First-principles data

Formula & Symmetry & Case & Functional & Remark & Largest shift of a host atom [Å] \\
\hline
orthorhombic Ga6P2As3Sb & Pmm2 & neutral P interstitial (P(i)), 24-atom cell & DFT (r2SCAN) & doubtful: a label or description may not fit the structure that was computed & 1.624 \\
cubic Fe14CoPt intermetallic & Pm-3m & neutral Fe-site vacancy (V(Fe)) (site 2 of 3), 32-atom cell & DFT (r2SCAN) & - & 0.100 \\
monoclinic NiAgCu6 intermetallic & Pm & neutral interstitial B (B(i)), 32-atom cell & DFT (r2SCAN) & - & 0.350 \\
In6Ga2N5As3 & P3m1 & neutral O interstitial, 48-atom cell & DFT (r2SCAN) & - & 2.210 \\
orthorhombic magnesium zinc oxide (Mg5Zn3O8) & F222 & neutral interstitial F (F(i)), 32-atom cell & DFT (r2SCAN) & - & 0.911 \\
tetragonal gallium aluminum nitride (Ga2AlN3) & P-4m2 & neutral interstitial H (H(i)), 48-atom cell & DFT (r2SCAN) & - & 0.206 \\
BaSrAl4O8 & Imm2 & neutral O interstitial, 28-atom cell & DFT (r2SCAN) & - & 1.090 \\
tetragonal cesium potassium sulfide (CsKS) & P4/nmm & neutral interstitial O (O(i)), 24-atom cell & DFT (r2SCAN) & - & 0.184 \\
cubic Sr4Ag intermetallic & Pm-3m & neutral interstitial H (H(i)), 35-atom cell & DFT (r2SCAN) & - & 0.247 \\
tetragonal Y8Ge5Te & I-4 & neutral interstitial C (C(i)), 28-atom cell & DFT (r2SCAN) & - & 0.680 \\
monoclinic Al4Ga4N7As & Cm & neutral interstitial O (O(i)), 32-atom cell & DFT (r2SCAN) & - & 0.446 \\
K3BiAs6Se12 & P-3 & neutral H interstitial, 44-atom cell & DFT (r2SCAN) & - & 0.419 \\
monoclinic Zn7CdS7Se & Pm & neutral Cd interstitial (Cd(i)), 32-atom cell & DFT (r2SCAN) & - & 0.387 \\
cubic V2Pd intermetallic & Fd-3m & neutral interstitial H (H(i)), 24-atom cell & DFT (r2SCAN) & - & 0.135 \\
hexagonal Y6RhIn2 intermetallic & P-62m & neutral In interstitial (In(i)), 27-atom cell & DFT (r2SCAN) & - & 1.301 \\
orthorhombic Ga2Se3 & Imm2 & neutral Se interstitial, 45-atom cell & DFT (r2SCAN) & - & 1.278 \\
MgCd2SeTe2 & C2 & neutral Li interstitial, 24-atom cell & DFT (PBEsol) & - & 1.535 \\
Ti2Co & I4/mcm & neutral Ti vacancy, 24-atom cell & DFT (r2SCAN) & - & 1.382 \\
hexagonal zirconium gallium tin carbide (Zr4GaSnC2) & P-6m2 & neutral Zr antisite on the Ga site (Zr(Ga)), 32-atom cell & DFT (r2SCAN) & - & 0.187 \\
rhombohedral lanthanum titanium oxide (LaTiO3) & R-3c & neutral O interstitial (O(i)), 30-atom cell & DFT (PBEsol) & - & 0.798 \\
rhombohedral Ga3As2Sb & R3 & neutral Sb interstitial (Sb(i)), 24-atom cell & DFT (r2SCAN) & - & 2.414 \\
monoclinic GeSi7C7Sn & Cm & neutral Si-site vacancy (V(Si)) (site 4 of 7), 48-atom cell & DFT (r2SCAN) & - & 0.403 \\
monoclinic copper gold telluride (CuAu2Te4) & C2/m & neutral interstitial B (B(i)), 28-atom cell & DFT (PBEsol) & - & 0.730 \\
cubic barium lanthanum tin oxide (Ba4LaSn3O12) & Im-3m & neutral interstitial Ar (Ar(i)), 40-atom cell & DFT (PBEsol) & - & 0.546 \\
tetragonal HfZr4Ag intermetallic & P4/mmm & neutral interstitial C (C(i)), 24-atom cell & DFT (r2SCAN) & - & 0.093 \\
monoclinic gold indium antimonide (Au3In2Sb) & C2/m & neutral interstitial H (H(i)), 36-atom cell & DFT (r2SCAN) & - & 0.237 \\
trigonal Al5In3N6P2 & P3m1 & neutral In interstitial (In(i)), 64-atom cell & DFT (r2SCAN) & - & 0.881 \\
monoclinic strontium iridium gallium oxide (Sr2IrGaO6) & C2/m & neutral O interstitial (O(i)), 30-atom cell & DFT (r2SCAN) & - & 0.737 \\
monoclinic SiSn & P2/m & neutral Sn interstitial (Sn(i)), 24-atom cell & DFT (PBEsol) & - & 1.981 \\
rhombohedral Ba2NH & R3m & neutral H interstitial (H(i)), 28-atom cell & DFT (r2SCAN) & - & 0.194 \\
rhombohedral LaRh2CoGa4 intermetallic & R-3m & neutral Rh interstitial (Rh(i)), 32-atom cell & DFT (r2SCAN) & - & 0.360 \\
hexagonal titanium vanadium indium carbide (TiVInC) & P63mc & neutral Ti interstitial (Ti(i)), 32-atom cell & DFT (r2SCAN) & - & 0.645 \\